SCAN+rVV10 run on Fe2Pt3Pd2 (C2/m), moments aligned ↑↑↓ finished: largest atomic spin magnetic moment = 3.391 μ_B, energy relative to the FM-initialized state = 197.3 meV per Fe atom
DFT-r2SCAN run on Ga8Si3GeO4 (C2) finished: N(E) within ~0.4 eV of E_F = 0.089 states/eV per atom
DFT-PBEsol run on InB3AsSb3 (Amm2) finished: volume = 20.5 Å3/atom
SevenNet-0 (machine-learned potential) run on Hf2CrPt (P4/mmm) (remark: doubtful: it relaxed to a cell whose proportions differ from the given one's by over 8%) finished: elastic stiffness constant C44 = 47.95 GPa, Poisson's ratio from the Hill-averaged bulk and shear moduli = 0.393, aggregate compressional wave velocity V_P = 3.970 km s⁻¹, isotropic aggregate V_S = 1.670 km s⁻¹, elastic Debye temperature θ_D = 216.7 K